Computed values

| crystal | symmetry | functional | remark | result |
|---|---|---|---|---|
| KCN5O2 | No. 9 | DFT-r2SCAN | doubtful | directionally averaged hole effective mass (harmonic mean) 3.719 m0 |
| Gd3S2F4 | No. 139 | WC | - | magnetic moment 2.26 μB/atom |